Q: What does RPBE//rev-vdW-DF2 give for CF₂O* → CF₂* + O* on Mo(110) (remark: not checked against measurements)?
A: The Δ_rE for separately adsorbed species is -0.95 eV.

Q: What does rev-vdW-DF2 give for the reaction of adsorbed Zn(C₂H₅)₂F with adsorbed RuF₄ to form adsorbed Ru(C₂H₅)F₄ and Zn(C₂H₅)F on Ru(0001) (remark: this method puts whole depositions too far uphill)?
A: The Δ_rE for separately adsorbed species is -0.44 eV.